Formula & System & Functional & Remark & Result \\
\hline
clean (0001) surface of cobalt & Cl atom (bonded to 3 Co of the surface; one of 2 alike) of reacted Si(nPr)Cl3 (split into C3H7ClSi (on Co) and 2 × Cl (on Co)), surface concentration Γ = 1.19 nm⁻² & PBEsol ΔSCF on r2SCAN+rVV10 geometries & its lab check passed, but had no case like this; other products may be lower & binding energy E$_{b}$ of the chlorine 2p3/2 level with respect to the Fermi energy after calibration to one experimental line 198.78 eV \\
clean (111) surface of iridium & Cl atom (bonded to 3 Ir of the surface) of reacted HCl (split into Cl (on Ir) and H (on Ir)), surface concentration Γ = 0.98 nm⁻² & RPBE ΔSCF on r2SCAN+rVV10 geometries & other products may be lower & binding energy E$_{b}$ of the chlorine 2p3/2 level with respect to the Fermi energy after calibration to one experimental line 198.89 eV \\
clean (110) surface of tungsten & Cl atom (in Cl4Ta; bonded to Ta, and to W of the surface; one of 3 alike) of reacted TaCl5 (split into Cl4Ta (on W) and Cl (on W)), surface concentration Γ = 0.88 nm⁻² & PBEsol ΔSCF on r2SCAN+rVV10 geometries & its lab check passed, but had no case like this; other products may be lower & binding energy E$_{b}$ of the chlorine 2p3/2 level with respect to the Fermi energy after calibration to one experimental line 199.01 eV \\
β-Si$_{3}$N$_{4}$(0001) termination carrying 6.0 NH$_{2}$ + 6.0 NH per nm² & Cl atom (in ClH4HfN2; bonded to Hf; accepting an H bond from N) of the adsorbed product of the step N-HfCl2(NH2)* + NH3 → N-HfCl(NH2)2* + HCl (earlier: HfCl4 binds at N-H and loses Cl as HCl, then NH3 replaces the grafted group's Cl with NH2, releasing HCl), surface concentration Γ = 0.67 nm⁻² & r2SCAN ΔSCF on r2SCAN+rVV10 geometries & its lab check passed, but had no case like this; the product may have lower forms & Cl 2p3/2 binding energy (referenced to the vacuum level of the adsorbate-free surface, calibrated to one measured line) 201.66 eV \\
clean (110) surface of molybdenum & Cl atom (bonded to 3 Mo of the surface) of the adsorbed product of the step WCl5 → WCl4* + Cl*, surface concentration Γ = 0.89 nm⁻² & r2SCAN ΔSCF on r2SCAN+rVV10 geometries & its lab check passed, but had no case like this; the product may have lower forms & binding energy E$_{b}$ of the chlorine 2p3/2 level with respect to the Fermi energy after calibration to one experimental line 199.30 eV \\
Si(100)-(2×1) with one NH$_{2}$ and one H coadsorbed on each dimer in a non-alternating arrangement along the row & Cl atom (in ClH2Si; bonded to Si) of reacted SiH2Cl2 (split into ClH4NSi (with NH2 from the slab, with no bond to the surface) and Cl (on Si)), surface concentration Γ = 0.85 nm⁻² & r2SCAN ΔSCF on r2SCAN+rVV10 geometries & its lab check passed, but had no case like this; other products may be lower & Cl 2p3/2 binding energy (referenced to the vacuum level of the adsorbate-free surface, calibrated to one measured line) 203.95 eV \\
clean (111) surface of copper & Cl atom (bonded to 3 Cu of the surface; one of 3 alike) of the adsorbed product of the step MoCl3* → MoCl2* + Cl* (earlier: MoCl5 dissociates at its bond to Cl, then the fragment gives Cl to the face), surface concentration Γ = 1.14 nm⁻² & PBEsol ΔSCF on r2SCAN+rVV10 geometries & its lab check passed, but had no case like this; the product may have lower forms & binding energy E$_{b}$ of the chlorine 2p3/2 level with respect to the Fermi energy after calibration to one experimental line 198.39 eV \\
hydroxylated m-ZrO$_{2}$(-111) at a bridging OH coverage of 4.5 nm⁻² & Cl atom (bonded to Zr of the surface; accepting 2 H bonds from O) of reacted SiMe3Cl (split into C3H9Si (on O) and Cl (on Zr)), surface concentration Γ = 0.75 nm⁻² & r2SCAN ΔSCF on r2SCAN+rVV10 geometries & its lab check passed, but had no case like this; other products may be lower & Cl 2p3/2 binding energy (referenced to the vacuum level of the adsorbate-free surface, calibrated to one measured line) 202.64 eV \\
bare, unpassivated amorphous InGaZnO$_{4}$ & Cl atom (bonded to Ga of the surface) of reacted Si2Cl6 (split into Cl5Si2 (on O and Zn) and Cl (on Ga)), surface concentration Γ = 0.86 nm⁻² & r2SCAN ΔSCF on r2SCAN+rVV10 geometries & its lab check passed, but had no case like this; one small patch, and a learned potential made the glass; other products may be lower & Cl 2p3/2 binding energy (referenced to the vacuum level of the adsorbate-free surface, calibrated to one measured line) 204.69 eV \\
hydroxylated α-Al2O3(0001), with 15.3 bridging OH per nm² & Cl atom (in Cl3HMoO; bonded to Mo; one of 3 alike) of the adsorbed product of the step O-MoCl4* + H2O → O-MoCl3(OH)* + HCl (earlier: MoCl5 binds at O-H and loses Cl as HCl), coverage 0.73 per nm² & r2SCAN ΔSCF on r2SCAN+rVV10 geometries & its lab check passed, but had no case like this; the product may have lower forms & Cl 2p3/2 binding energy (referenced to the vacuum level of the adsorbate-free surface, calibrated to one measured line) 202.78 eV \\
bare wurtzite ZnO(10-10) & Cl atom (in Cl3Hf; bonded to Hf, and to Zn of the surface; one of 2 alike) of the adsorbed product of the step HfCl4 → HfCl3* + Cl*, coverage 0.75 per nm² & HSE06 ΔSCF on r2SCAN+rVV10 geometries & its lab check passed, but had no case like this; the product may have lower forms & Cl 2p3/2 binding energy (referenced to the vacuum level of the adsorbate-free surface, calibrated to one measured line) 204.57 eV \\
(0001) face of ruthenium with 25% of its hcp hollows filled by oxygen in a 2×2 superstructure & Cl atom (bonded to Hf, and to Ru of the surface; one of 2 alike) of intact adsorbed HfCl4, surface concentration Γ = 0.99 nm⁻² & PBEsol ΔSCF on r2SCAN+rVV10 geometries & its lab check passed, but had no case like this & binding energy E$_{b}$ of the chlorine 2p3/2 level with respect to the Fermi energy after calibration to one experimental line 198.64 eV \\
clean RuAl(110) surface & Cl atom (bonded to Al and 2 Ru of the surface; one of 2 alike) of reacted WCl6 (split into Cl4W (on Al and Ru) and 2 × Cl (on Al and Ru)), surface concentration Γ = 1.00 nm⁻² & RPBE ΔSCF on r2SCAN+rVV10 geometries & its lab check passed, but had no case like this; other products may be lower & binding energy E$_{b}$ of the chlorine 2p3/2 level with respect to the Fermi energy after calibration to one experimental line 198.84 eV \\
AlN(0001) with 3/4 ML of F (1 ML = one per top-layer Al atom) & Cl atom (in AlCl2; bonded to Al) of reacted AlCl3 (split into AlCl2 (on Al and F) and Cl (on Al)), surface concentration Γ = 1.00 nm⁻² & PBEsol ΔSCF on r2SCAN+rVV10 geometries & its lab check passed, but had no case like this; the slab has an unscreened polarization field; the slab's own field lowers the top's lines by roughly 0.55 eV against the substrate's; other products may be lower & Cl 2p3/2 binding energy (referenced to the vacuum level of the adsorbate-free surface, calibrated to one measured line) 205.63 eV \\
bare NiSi (010) substrate (Pnma axes, b < a, c) & Cl atom (bonded to Si of the surface) of reacted SiHCl3 (split into Cl2HSi (on Ni and Si) and Cl (on Si)), surface concentration Γ = 0.89 nm⁻² & RPBE ΔSCF on r2SCAN+rVV10 geometries & its lab check passed, but had no case like this; the thin slab distorts; the surface is metastable, as it has a lower form; other products may be lower & binding energy E$_{b}$ of the chlorine 2p3/2 level with respect to the Fermi energy after calibration to one experimental line 198.72 eV \\
clean GaN(10-10) surface & Cl atom (bonded to Ga of the surface) of reacted SiH2Cl2 (split into ClH2Si (on Ga and N) and Cl (on Ga)), surface concentration Γ = 1.01 nm⁻² & r2SCAN ΔSCF on r2SCAN+rVV10 geometries & its lab check passed, but had no case like this; other products may be lower & Cl 2p3/2 binding energy (referenced to the vacuum level of the adsorbate-free surface, calibrated to one measured line) 203.74 eV \\